exit-channel complex of the gas-phase RhCl(CO)<sub>2</sub> + SiH<sub>2</sub>I<sub>2</sub> → RhI(CO)<sub>2</sub> + SiH<sub>2</sub>ClI ligand exchange, singlet by ωB97M-V//ωB97X-D3(BJ) (remark: not checked against measurements) -> enthalpy at 298 K relative to the separated reactants -137.5 kJ/mol